Simulation summary

bare AlSb(110), neutral Te atom on Sb's site, in-plane supercell area 1.61 nm²; RPBE//r²SCAN+rVV10 (remark: r2SCAN+rVV10 missed its lab check; may include the trapping of the dopant's carrier; the reference's carrier lies at the surface, so it depends on that one's depth); segregation energy from the sixth atomic layer to the top atomic layer, negative if favourable: -0.63 eV; total-energy difference E_2nd layer − E_6th layer: -0.06 eV; E_seg(6→3), negative = favourable: -0.26 eV; E_seg, 6th → 4th layer (negative if favorable): -0.20 eV